Simulation summary

At the LAK on r2SCAN geometries level, a Zn atom (bonded to 4 O; 2.95 Å from the defect) at an O vacancy holding one H (charge +1; as H on metal; the missing O was bonded to 1 In, 1 Ga and 1 Zn; nearest metals Ga at 1.8 Å, Zn at 2.1 Å, In at 2.4 Å, Zn at 3.0 Å and Ga at 3.5 Å) in InGaZnO4 in the amorphous phase (remark: such values missed their lab check; a learned potential made the glass; includes a lasting rearrangement of the glass) shows a C_Q (e²qQ/h) of ⁶⁷Zn of 17.9 MHz. According to r2SCAN, a Zn atom (bonded to 4 O; 3.63 Å from the defect) at an O vacancy (charge +2; the missing O was bonded to 1 Ga and 2 Zn; nearest metals Zn at 2.0 Å, Ga at 2.0 Å, Zn at 2.5 Å, Zn at 3.2 Å and Ga at 3.2 Å) in amorphous gallium zinc oxide with an atomic Ga:Zn ratio of 1:5 (remark: such values missed their lab check; a learned potential made the glass) has a C_Q (e²qQ/h) of ⁶⁷Zn of -19.8 MHz and a ηQ of 0.76. According to LAK on r2SCAN geometries, a Zn atom (bonded to 4 O; 3.36 Å from the defect) at an O vacancy (charge +2; the missing O was bonded to 4 Zn; nearest metals Zn at 2.2 Å, Zn at 2.3 Å, Zn at 2.5 Å, Zn at 2.6 Å and Zn at 2.7 Å) in amorphous In-Ga-Zn oxide (In:Ga:Zn = 1:3:6) (remark: such values missed their lab check; a learned potential made the glass) has a C_Q (e²qQ/h) of ⁶⁷Zn of 21.4 MHz. At the HSE06 on r2SCAN geometries level, a Zn atom (bonded to 4 O; 2.97 Å from the defect) at interstitial H (charge -1; as a hydroxyl; nearest metals Zn at 2.4 Å, Ga at 2.5 Å, Zn at 3.0 Å, In at 3.2 Å and Ga at 3.3 Å) in amorphous mixed oxide of indium, gallium and zinc in the atomic proportions 4:2:3 (remark: such values missed their lab check; a learned potential made the glass; it may ionize in a larger cell; metals trap two of the electrons, and in HSE06 such forms are almost never as stable as charge +1; includes a lasting rearrangement of the glass) shows a C_Q (e²qQ/h) of ⁶⁷Zn of 31.4 MHz. According to r2SCAN, a Zn atom (bonded to 5 O; 3.65 Å from the defect) at an O vacancy (charge 0; the missing O was bonded to 2 In and 2 Zn; nearest metals Zn at 1.7 Å, In at 1.8 Å, In at 2.1 Å, Zn at 2.9 Å and Zn at 3.5 Å) in amorphous indium zinc oxide with an atomic In:Zn ratio of 1:2 (remark: such values missed their lab check; a learned potential made the glass; it may ionize in a larger cell) has a C_Q (e²qQ/h) of ⁶⁷Zn of -16.0 MHz and a ηQ of 0.13. According to r2SCAN with semicore states, a Zn atom (bonded to 4 O at 1.89 to 2.12 Å) in amorphous indium zinc oxide with an atomic In:Zn ratio of 2:1 (melt-quench model no. 2, without defects) (remark: such values missed their lab check; a learned potential made the glass) has a C_Q (e²qQ/h) of ⁶⁷Zn of -21.7 MHz. According to HSE06 on r2SCAN geometries, a Zn atom (bonded to 4 O at 1.92 to 1.99 Å) in amorphous In-Ga-Zn oxide (In:Ga:Zn = 3:1:2) (defect-free, quenched sample 7) (remark: such values missed their lab check; a learned potential made the glass) has a C_Q (e²qQ/h) of ⁶⁷Zn of 9.4 MHz. According to r2SCAN with semicore states, a Zn atom (bonded to 4 O at 1.94 to 2.05 Å) in amorphous mixed oxide of indium, gallium and zinc in the atomic proportions 1:3:2 (melt-quench model no. 3, without defects) (remark: such values missed their lab check; a learned potential made the glass) has a C_Q (e²qQ/h) of ⁶⁷Zn of 14.5 MHz.